Within r²SCAN+D3(BJ)-ATM+SOC, Ta12GeSe23 (P31m, no. 157) is found to have a D(E) averaged from about 0.4 eV below to about 0.4 eV above EF of 0.600 states/eV per atom. A neutral Br-site vacancy in TlI-type TlBr (24-atom supercell) was studied in rev-vdW-DF2 (remark: doubtful: the moment doesn't fit the electron count, so bands are partly filled on this k-mesh), where its total magnetic moment per cell equals 0.774 μB and its maximum spin magnetic moment on a single atom equals 0.065 μB. Within MGGAC, In2S3(100) (Imm2, no. 44) (t_film = 11.8 Å) is found to have an EA of 4.4 eV. K2Cd2F2Br3Cl (Pm, no. 6) was studied in PBEsol (remark: doubtful), where its hole effective mass mh* harmonically averaged over directions equals 0.978 m0. Within r²SCAN, a neutral Ag-site vacancy in Sr2Au3Ag (Cm, no. 8) (24-atom cell, chemical potentials of the pure elements) is found to have a defect formation enthalpy ΔHf of 0.5 eV. A neutral Rh vacancy in Mg4Rh2AuCu (R-3m) (32-atom cell) was studied in r²SCAN, where its mean radial displacement of the defect's first coordination shell (positive outward) equals -0.004 angstrom and its largest displacement magnitude among host-lattice atoms equals 0.086 angstrom. Within r²SCAN+rVV10+SOC, Al3GaP3Sb (Amm2) is found to have a volume per atom of 22 A^3/atom. A neutral Sn-site vacancy in Pd5SnSi (P4/mmm, no. 123) (28-atom supercell) was studied in r²SCAN, where its D(E) averaged from about 0.4 eV below to about 0.4 eV above EF equals 0.352 states/eV per atom. Within r²SCAN+rVV10, a Re atom occupying a Ni lattice site in CaF2-type NiSi2 (sublattice concentration 1/8) is found to have a D(E) averaged from about 0.4 eV below to about 0.4 eV above EF of 0.239 states/eV per atom. Within B3PW91, TlSe-type InGaTe2 (remark: doubtful) is found to have a computed band gap of 0.7 eV. Within HISS, Co2Ni2GeSi3(110) (Fmm2, no. 42) (t_film = 11.0 Å) is found to have a computed band gap of 0.0 eV. A Mn atom occupying a Mg lattice site in chalcopyrite MgSiAs2 (I-42d, no. 122) (sublattice concentration 1/10) was studied in r²SCAN+rVV10, where its total magnetic moment per cell equals 5 μB and its maximum spin magnetic moment on a single atom equals 4.348 μB.